Computed values

## NiAs-type BeTe (P63/mmc)
WC results
DOS near EF (about ±0.2 eV): 0.152 states/eV per atom
mean magnitude of the group velocity on the Fermi surface: 5.815 10⁵ m/s

## ordered TaGe0.5Sn0.5 (P-6m2, #187)
PBEsol results
DOS near EF (about ±0.2 eV): 0.962 states/eV per atom

## Pt6GeSi2 (P31m, #157)
PBEsol results
DOS near EF (about ±0.2 eV): 0.184 states/eV per atom

## In3Te2S (P-3m1, #164), -1.5% biaxial strain in the (0001) plane
r²SCAN results
DOS near EF (about ±0.2 eV): 0.400 states/eV per atom
E(ε) − E(0): 2.562 meV atom⁻¹
mean in-plane stress σ∥ (positive = tensile): -1.053 GPa